Calculated properties

## Ta-W-Mo compound TaW2Mo [F-43m, #216], (110) surface, film thickness 6.7 Å
HSE06 hybrid DFT results
density of electronic states g(E) within roughly 0.2 eV on either side of the Fermi level: 0.751 states/eV per atom